DFT results

Formula	System	Functional	¹¹⁵In nuclear quadrupole coupling constant [MHz]	Voronoi spin population of the atom [electrons]
c-indium(III) oxide	N atom occupying an O lattice site adjacent to a Mg atom occupying an In lattice site, charge +2, spin 1, on the In site with 6 O at a mean 2.19 Å, about C1 symmetry, nucleus: In with 5 O at 2.10 to 2.18 Å and 1 N at 2.51 Å, 2.51 Å from the atom with the most spin	r²SCAN on HSE06 geometries	187	0.018